Ag5NiSn2 intermetallic in Pm, +0.5% biaxial strain in the (100) plane
functional: DFT-PBE
atomic volume: 18.7 Å^3/atom

perovskite potassium magnesium fluoride
functional: DFT-PBEsol
bulk modulus B_0: 71 GPa
measured: bulk modulus = 75.6 GPa (perovskite, single crystal, 298 K, adiabatic, ultrasonic pulse)

CaGa2 intermetallic in Imma
functional: PET-OMat-S (machine-learned potential)
atomic volume: 21.6 Å^3/atom

YZn5 intermetallic in P6/mmm
functional: WC
theoretical E_gap: 0.00 eV